Formula, System, Theory, Remark, Result
IrO₃* → IrO₂* + O* on Ir(100), -, harmonic transition-state theory on optB88-vdW//rev-vdW-DF2, "the same calculation in rev-vdW-DF2 missed its lab check on barriers; no saddle, as the path falls straight to the products", "log10 of the forward rate constant in s⁻¹ at 200 °C 12.3; log10 of the forward rate constant in s⁻¹ at 300 °C 12.3; log10 of the forward rate constant in s⁻¹ at 400 °C 12.4; log10 k_b (s⁻¹ per site, unit coverages) at 300 °C 3.0"
reaction Rh(EtCp)(chd)* + O* → Rh(chd)* + cyclo[C(CH2CH3)(O)CHCHCHCH]* on Rh(211), "chd: 1,3-cyclohexadiene", harmonic transition-state theory on RPBE//rev-vdW-DF2, "an adsorbate's ring lies on the surface, and has nearly left its metal; a much lower path may exist; only an estimate, as no saddle converged", "200 °C forward rate constant per site at unit coverages, log10(k/s⁻¹) -9.2; 300 °C forward rate constant per site at unit coverages, log10(k/s⁻¹) -5.2; 400 °C forward rate constant per site at unit coverages, log10(k/s⁻¹) -2.4"